| Compound | Symmetry | System | Functional | Result |
|---|---|---|---|---|
| GeSi2 | P3m1 | -2% uniaxial strain along [0001] | GGA-PBEsol | energy relative to the unstrained cell 4.428 meV/atom; uniaxial stress, positive in tension -3.369 GPa |
| TiWCo6 | P4/mmm | +0.75% biaxial strain in the (001) plane | PET-OMat-S (machine-learned potential) | energy relative to the unstrained cell 1.193 meV/atom; mean in-plane stress, positive in tension 2.196 GPa |
| Ba2SnTiO6 | P4/mmm | -3% biaxial strain in the (001) plane, other dimensions held | PET-MAD-S 1.6 (machine-learned potential) | energy relative to the unstrained cell 32.51 meV/atom; mean in-plane stress, positive in tension -14.01 GPa |
| rutile GeO2 | - | (100) in-plane biaxial strain of -1% | rigid-ion Morse (force field) | energy relative to the unstrained cell 3.215 meV/atom; mean in-plane stress, positive in tension -5.524 GPa |